DFT-r2SCAN predicts that Pt5Ru2Al7 (Cmmm) has a N(E) within ~0.4 eV of E_F of 0.343 states/eV per atom.
DFT-PBEsol predicts that Hf₄MoN₆Nb (Amm2) has a N(E) within ~0.4 eV of E_F of 0.335 states/eV per atom, a Voigt–Reuss–Hill shear modulus of 169.4 GPa, an E_Hill of 427.0 GPa, a Poisson's ratio ν_H in the Hill approximation of 0.261, a longitudinal wave speed c_L in a polycrystal of 6.478 km s⁻¹ and an isotropic aggregate V_S of 3.687 km s⁻¹.
OFR2 gives Co₈TiY₃ (R3m) (at a pressure of 2.5 GPa) (remark: doubtful: the average over energy may be far from the value at the Fermi level itself, and can even change the other way) a N(E) within ~0.4 eV of E_F of 1.035 states/eV per atom.
rev-vdW-DF2 predicts that C₇Ge₈Si (P3m1) (+1.6% (0001) biaxial strain) has a N(E) within ~0.4 eV of E_F of 0.248 states/eV per atom, a strain energy E_s of 5.130 meV per atom and a mean in-plane stress (negative in compression) of 3.709 GPa.
DFT-r2SCAN gives Cr₄Se₈Zr (P-3m1) (ferromagnetic (10-10) sheets with alternating magnetization) a N(E) within ~0.4 eV of E_F of 0.215 states/eV per atom and a largest atomic spin magnetic moment of 2.707 Bohr magnetons.
DFT-PBEsol gives Al₄CuO₈Zn (F-43m) a N(E) within ~0.4 eV of E_F of 0.245 states/eV per atom, a spin polarisation near the Fermi level of -77.84 % and a largest atomic spin magnetic moment of 0.606 Bohr magnetons.
DFT-r2SCAN predicts that Mn3Al5 (Cmmm) has a N(E) within ~0.4 eV of E_F of 0.370 states/eV per atom and a largest atomic spin magnetic moment of 3.005 Bohr magnetons.
v2-sregTM gives SSc₅Se₄Si (C2/m) (-3% (001) biaxial strain) a N(E) within ~0.4 eV of E_F of 0.230 states/eV per atom.